DFT results

r2SCAN predicts that V at the Σ3 (112)[1-10] symmetric tilt grain boundary in bcc Mo (substituting on the most open Mo site, one solute atom per 0.73 nm²) (remark: this method missed its lab check) has a segregation energy from substitutional solution in bulk molybdenum (negative when the solute is bound) of 0.16 eV.